Computed values

According to r²SCAN, Zr3MoAl8 [No. 160] has an unscreened plasma frequency of 2.95 eV, a Fermi velocity vF (rms) of 4.07 ×10⁵ m/s, a product of electrical resistivity ρ and carrier mean free path λ of 24.9 ×10⁻¹⁶ Ω m², an ωp,min of 2.91 eV, a largest principal plasma frequency of 2.97 eV and a resistivity–mean free path product along the best axis of 24.2 ×10⁻¹⁶ Ω m².